Calculated properties

Q: What does r²SCAN give for AcNpO4(OH)2 (P-1)?
A: The ⟨q_Bader⟩(Ac) is 2.43 e, the ⟨q_Bader⟩(Np) is 2.96 e, the ⟨q_Bader⟩(O) is -1.10 e and the ⟨q_Bader⟩(H) is 0.61 e.